Simulation summary

When an O atom (bonded to 2 In and 1 Zn at 1.97 to 2.14 Å) in amorphous In-Zn-O with In:Zn = 2:1 (quenched sample no. 6, free of defects) is calculated with DFT-r2SCAN (remark: such values missed their lab check; a learned potential made the glass), the nuclear quadrupole coupling constant C_Q of ¹⁷O is 2.89 MHz and the quadrupolar asymmetry is 0.69.
When an O atom (bonded to 1 In and 3 Ga at 1.95 to 2.33 Å) in amorphous In-Ga-O with In:Ga = 1:1 (quenched sample no. 5, free of defects) is calculated with DFT-r2SCAN (remark: such values missed their lab check; a learned potential made the glass), the nuclear quadrupole coupling constant C_Q of ¹⁷O is 2.73 MHz and the quadrupolar asymmetry is 0.50.
We ran DFT-r2SCAN on an O atom (bonded to 2 Ga and 1 Zn; 2.95 Å from the defect) at interstitial H (charge -1; as H on metal; nearest metals Ga at 1.6 Å, Ga at 2.3 Å, Ga at 2.5 Å, Ga at 2.7 Å and Ga at 3.0 Å) in amorphous In-Ga-Zn oxide (In:Ga:Zn = 2:3:1) (remark: such values missed their lab check; a learned potential made the glass; usually not the lowest form at this charge) and found that its nuclear quadrupole coupling constant C_Q of ¹⁷O is 3.28 MHz and its quadrupolar asymmetry is 0.47.
When an O atom (bonded to 2 In and 2 Ga; 3.42 Å from the defect) at interstitial H (charge -1; as a hydroxyl; nearest metals Ga at 2.3 Å, Ga at 2.5 Å, In at 2.5 Å, Ga at 2.9 Å and In at 3.0 Å) in amorphous In-Ga-O with In:Ga = 1:2 is calculated with LAK on r2SCAN geometries (remark: such values missed their lab check; a learned potential made the glass; metals trap two of the electrons, and in HSE06 such forms are almost never as stable as charge +1; includes a lasting rearrangement of the glass), the nuclear quadrupole coupling constant C_Q of ¹⁷O is 1.56 MHz.
We ran HSE06 on r2SCAN geometries on an O atom (bonded to 1 In and 2 Ga; 3.50 Å from the defect) at interstitial H (charge -1; as a hydroxyl; nearest metals Ga at 2.2 Å, Ga at 2.4 Å, In at 2.7 Å, In at 3.0 Å and Ga at 3.2 Å) in amorphous In-Ga-O with In:Ga = 1:5 (remark: such values missed their lab check; a learned potential made the glass; metals trap two of the electrons, and in HSE06 such forms are almost never as stable as charge +1; includes a lasting rearrangement of the glass) and found that its nuclear quadrupole coupling constant C_Q of ¹⁷O is 4.30 MHz.
When an O atom (bonded to 1 Ga and 2 Zn at 1.84 to 1.98 Å) in amorphous Ga-Zn-O with Ga:Zn = 1:2 (quenched sample no. 6, free of defects) is calculated with DFT-r2SCAN (remark: such values missed their lab check; a learned potential made the glass), the nuclear quadrupole coupling constant C_Q of ¹⁷O is 4.32 MHz and the quadrupolar asymmetry is 0.25.
We ran HSE06 on r2SCAN geometries on an O atom (bonded to 2 In and 1 Zn at 1.93 to 2.22 Å) in amorphous In-Zn oxide (In:Zn = 1:2) (defect-free, quenched sample 5) (remark: such values missed their lab check; a learned potential made the glass) and found that its nuclear quadrupole coupling constant C_Q of ¹⁷O is 5.81 MHz.
When an O atom (bonded to 2 Ga and 1 Zn at 1.83 to 2.01 Å) in amorphous Ga-Zn-O with Ga:Zn = 1:1 (quenched sample no. 8, free of defects) is calculated with HSE06 on r2SCAN geometries (remark: such values missed their lab check; a learned potential made the glass), the nuclear quadrupole coupling constant C_Q of ¹⁷O is 5.26 MHz.
We ran HSE06 on r2SCAN geometries on an O atom (neighbours Ga at 1.93 Å (which has 4 O), In at 2.04 Å (4 O), In at 2.22 Å (5 O), Zn at 2.23 Å (5 O); 2.28 Å from the defect) at an O vacancy holding one H (charge -1; as H on metal; the missing O was bonded to 1 In, 2 Ga and 1 Zn; nearest metals Ga at 1.8 Å, Ga at 2.2 Å, In at 2.5 Å, Ga at 3.0 Å and Zn at 3.2 Å) in amorphous indium gallium zinc oxide with an atomic ratio of In:Ga:Zn = 3:2:1 (remark: such values missed their lab check; a learned potential made the glass; it may ionize in a larger cell; metals trap two of the electrons, and in HSE06 such forms are almost never as stable as charge +1; includes a lasting rearrangement of the glass) and found that its nuclear quadrupole coupling constant C_Q of ¹⁷O is 3.50 MHz and its quadrupolar asymmetry is 0.70.
When an O atom (neighbours Ga at 1.80 Å (which has 4 O), Ga at 1.83 Å (4 O); 2.56 Å from the defect) at interstitial H (charge -1; as H on metal; nearest metals Ga at 1.7 Å, Zn at 1.9 Å, Ga at 2.5 Å, Ga at 2.6 Å and Ga at 3.2 Å) in amorphous indium gallium zinc oxide with an atomic ratio of In:Ga:Zn = 1:4:1 is calculated with LAK on r2SCAN geometries (remark: such values missed their lab check; a learned potential made the glass; usually not the lowest form at this charge), the nuclear quadrupole coupling constant C_Q of ¹⁷O is -5.87 MHz and the quadrupolar asymmetry is 0.43.
When an O atom (bonded to 2 Ga and 1 Zn; 3.18 Å from the defect) at interstitial H (charge -1; as a hydroxyl; nearest metals Ga at 2.4 Å, Zn at 2.6 Å, Zn at 2.7 Å, Zn at 2.8 Å and Zn at 2.8 Å) in amorphous Ga-Zn-O with Ga:Zn = 1:5 is calculated with LAK on r2SCAN geometries (remark: such values missed their lab check; a learned potential made the glass; metals trap two of the electrons, and in HSE06 such forms are almost never as stable as charge +1; includes a lasting rearrangement of the glass), the nuclear quadrupole coupling constant C_Q of ¹⁷O is 4.18 MHz.
We ran HSE06 on r2SCAN geometries on an O atom (bonded to 2 In and 2 Zn; to 2 In and 1 Zn without the defect; 3.90 Å from the defect) at interstitial H (charge +1; as a hydroxyl; nearest metals Zn at 2.4 Å, Zn at 2.6 Å, Zn at 2.8 Å, Ga at 2.9 Å and In at 3.0 Å) in amorphous indium gallium zinc oxide with an atomic ratio of In:Ga:Zn = 1:1:2 (remark: such values missed their lab check; a learned potential made the glass; includes a lasting rearrangement of the glass) and found that its nuclear quadrupole coupling constant C_Q of ¹⁷O is -2.07 MHz.